r2SCAN gives brookite TiO2 (Pbca) (+1.5% uniaxial strain along [100], other dimensions held) a calculated band-gap energy of 2.65 eV. In experiments on unstrained TiO2 (brookite, Pbca), the band gap is 3.2 eV (direct). HSE06 predicts that CsGeO₆Cl (#149) has a calculated band-gap energy of 4.20 eV.